Calculations on Zn2SeTe (space group R3m) (+1% biaxial strain in the (0001) plane) with DFT-PBEsol yield an energy relative to the unstrained cell of 1.208 meV/atom and a mean in-plane stress, positive in tension of 1.101 GPa. Calculations on NaICl2 (space group P63/mmc) with hybrid DFT (HSE06) yield a calculated smallest direct gap of 2.582 eV. Calculations on TaMnCoAl (space group F-43m) with DFT (r2SCAN) yield a volume of 12.8 Å³ per atom. Calculations on cubic SnAgY2 (space group Fm-3m, #225) with rev-vdW-DF2 (remark: without LO-TO splitting) yield a highest zone-center phonon of 150 cm⁻¹. With DFT (r2SCAN), we obtain for RbScPH (space group P63mc) a formation energy of -0.79 eV per atom. With DFT (r2SCAN), we obtain for orthorhombic In2Cs (space group Imma, #74) a lowest optical phonon at the zone centre (negative if imaginary) of 31.55 cm⁻¹. With DFT (LDA), we obtain for tetragonal aluminum antimonide (AlSb) (space group P4_2/mnm, #136) (-1% strain applied along the [110] axis) an energy relative to the unstrained cell of 0.446 meV/atom and a uniaxial stress, positive in tension of -0.469 GPa. Calculations on rhombohedral Li5H4F (space group R-3m, #166) with HISS yield a calculated smallest direct gap of 5.355 eV.